Formula	Symmetry	Theory	Mean Bader charge (V) [e]	Mean Bader charge (In) [e]	Mean Bader charge (Sb) [e]
V$_{6}$InSb (vanadium indium antimonide)	Pm$\bar{3}$, #200	r²SCAN	0.42	-1.10	-1.41